Simulation summary

[DFT (LDA)] La-Pd compound LaPd7 [Fm-3m, No. 225], Ce atom occupying a La lattice site, 1 of 4 replaced (remark: doubtful: it includes the strain energy of another functional's geometry): substitution energy = -0.66 eV
[PET-OMat-S+D3(BJ) (machine-learned potential)] ordered LiIn0.5Ga0.5S2 [I-4, No. 82], Sn atom occupying an In lattice site, 1 of 4 replaced: substitution energy = 0.95 eV
[DFT (LDA)] rhodium iridium telluride RhIr2Te6 [C2/m, No. 12], Bi atom occupying an Ir lattice site, 1 of 12 replaced (remark: doubtful: it includes the strain energy of another functional's geometry): substitution energy = 1.35 eV
[r2SCAN+rVV10] cadmium hafnium tin oxide Cd2HfSnO6 [R3, No. 146], In atom occupying a Sn lattice site, 1 of 4 replaced (remark: doubtful: it includes the strain energy of another functional's geometry): substitution energy = 2.60 eV
[DFT (PBEsol)] cesium cadmium indium phosphide CsCdInP2 [C2/m, No. 12], Si atom occupying a P lattice site (3-fold site), 1 of 12 replaced: substitution energy = 1.72 eV
[MACE-MPA-0 (machine-learned potential)] C3N4Ti8 [C2/m, No. 12], P atom occupying a C lattice site (site 2 of 2), 1 of 6 replaced: substitution energy = 1.27 eV
[PET-OMAD-S (machine-learned potential)] ordered Sn0.125Ge0.25Si0.625 [Pm, No. 6], C atom occupying a Ge lattice site (next to 3 Si and 1 Sn), 1 of 8 replaced: substitution energy = 1.28 eV
[rev-vdW-DF2] C2GaNb4P [P-6m2, No. 187], Sn atom occupying a Ga lattice site, 1 of 4 replaced (remark: doubtful: it includes the strain energy of another functional's geometry): substitution energy = 0.65 eV
[hybrid DFT (HSE06)] YScO3 [Pnma], Cr substituting for Sc, 1 in 8: substitution energy = 3.33 eV
[hybrid DFT (HSE06)] Mo3S2SeTe3 [Cm, No. 8], Fe atom occupying a Mo lattice site (next to 1 S, 2 Se and 3 Te), 1 of 15 replaced (remark: doubtful: it includes the strain energy of another functional's geometry): substitution energy = 2.59 eV
[MACE-MPA-0 (machine-learned potential)] ZrNi3Ge2 [P63/mmc], Ti substituting for Zr, 1 in 6: substitution energy = 0.55 eV
[hybrid DFT (HSE06)] InGa4Al3N8 [Pm], C substituting for N (site 3 of 8), 1 in 16 (remark: doubtful: it includes the strain energy of another functional's geometry): substitution energy = 4.31 eV
[DFT (PBEsol)] copper zinc tin oxide Cu2ZnSnO4 [C2/m, No. 12], Cd atom occupying a Zn lattice site, 1 of 4 replaced: substitution energy = 0.78 eV
[DFT (PBEsol)] Hf-Zr-Fe-Bi compound Hf3Zr3FeBi2 [P31m, No. 157], Na atom occupying a Zr lattice site, 1 of 9 replaced: substitution energy = 1.56 eV
[PET-MAD-S 1.6 (machine-learned potential)] TaWSSe3 [P3m1], Sc substituting for W (next to 6 Se), 1 in 6 (remark: doubtful: it includes the strain energy of another functional's geometry): substitution energy = -1.38 eV
[hybrid DFT (HSE06)] ditungsten boride [I4/mcm, No. 140], Ni atom occupying a W lattice site, 1 of 16 replaced: substitution energy = 0.68 eV